{"compound": "NaLaNiWO6", "space_group": "P21/m", "method": "r²SCAN+U", "volume [Å³/atom]": 11.9}
{"compound": "SrCuPt2O6", "space_group": "Cmmm", "method": "r²SCAN", "volume [Å³/atom]": 12.1}